Calculated properties

Within DFT (PBEsol), trigonal GeSi10C (space group P3m1, no. 156) (ε_biax = +1.5% in the (11-20) plane, all other strains zero) (remark: doubtful: differences from other cells or methods may come from unequal k-meshes, smearings or other settings) is found to have a wavenumber of the lowest-lying optical phonon at the Brillouin zone centre (negative if imaginary) of 65.08 cm⁻¹.

In experiments on unstrained Bi2O3 (P21/c), the refractive index is 2.48 (at 580 nm). epsilon-Bi2O3 (biaxially strained by -1.5% in the (100) plane) was studied in DFT (PBEsol), where its wavenumber of the lowest-lying optical phonon at the Brillouin zone centre (negative if imaginary) equals 29.11 cm⁻¹, its mean electronic dielectric constant ε∞ equals 5.929 and its orientationally averaged refractive index in the long-wavelength limit equals 2.435.

Within SevenNet-0 (machine-learned potential), C15 YbCo2 (biaxially strained by +3% in the (001) plane) is found to have a wavenumber of the lowest-lying optical phonon at the Brillouin zone centre (negative if imaginary) of -36.69 cm⁻¹.

Within DFT (PBEsol), orthorhombic La2NiZn (space group Amm2, no. 38) (biaxially strained by +3% in the (001) plane) is found to have a wavenumber of the lowest-lying optical phonon at the Brillouin zone centre (negative if imaginary) of 36.50 cm⁻¹.

tetragonal YZrSn (space group P4/nmm, no. 129) (at the lattice parameters of YZrBi) was studied in SevenNet-0 (machine-learned potential), where its wavenumber of the lowest-lying optical phonon at the Brillouin zone centre (negative if imaginary) equals 60.51 cm⁻¹.

Within r2SCAN meta-GGA, rhombohedral Ni5AuSn6 (space group R-3, no. 148) is found to have a wavenumber of the lowest-lying optical phonon at the Brillouin zone centre (negative if imaginary) of 71.10 cm⁻¹.

monoclinic La4Se3OAt4 (space group Cm, no. 8) was studied in HSE06+D3(BJ), where its wavenumber of the lowest-lying optical phonon at the Brillouin zone centre (negative if imaginary) equals -89.47 cm⁻¹.

Within HSE06 hybrid DFT, tetragonal Li2Be2PBi (space group P4mm, no. 99) is found to have a wavenumber of the lowest-lying optical phonon at the Brillouin zone centre (negative if imaginary) of 81.48 cm⁻¹.

Within DFT-LDA, rhombohedral GeSb2Te4 (space group R3m, no. 160) is found to have a wavenumber of the lowest-lying optical phonon at the Brillouin zone centre (negative if imaginary) of 39.34 cm⁻¹.

Pt5Au (space group P4/mmm) (at 10 GPa) was studied in PET-OMAD-S (machine-learned potential), where its wavenumber of the lowest-lying optical phonon at the Brillouin zone centre (negative if imaginary) equals 49.45 cm⁻¹.

Within DFT-LDA, In4N2PSb (space group P3m1) is found to have a wavenumber of the lowest-lying optical phonon at the Brillouin zone centre (negative if imaginary) of 24.86 cm⁻¹.

Within PET-OMat-S (machine-learned potential), hexagonal Au3Cu2In (space group P-6m2, no. 187) is found to have a wavenumber of the lowest-lying optical phonon at the Brillouin zone centre (negative if imaginary) of 35.59 cm⁻¹.

Ca3Zn2Ga (space group P4/mmm) (+0.5% biaxial strain in the (100) plane) was studied in DFT (PBEsol), where its wavenumber of the lowest-lying optical phonon at the Brillouin zone centre (negative if imaginary) equals 84.69 cm⁻¹.

Within r2SCAN meta-GGA, Hf2Co3Al (space group Cmmm) is found to have a wavenumber of the lowest-lying optical phonon at the Brillouin zone centre (negative if imaginary) of 96.22 cm⁻¹.

trigonal TaMoSe3Te (space group P3m1, no. 156) was studied in rVV10, where its wavenumber of the lowest-lying optical phonon at the Brillouin zone centre (negative if imaginary) equals 19.74 cm⁻¹.

Within HSE06 hybrid DFT, cubic MnNi7 (space group Fm-3m, no. 225) (remark: doubtful: the cells may be in different spin or electronic states, so their differences needn't come from the stated change) is found to have a wavenumber of the lowest-lying optical phonon at the Brillouin zone centre (negative if imaginary) of 133.6 cm⁻¹.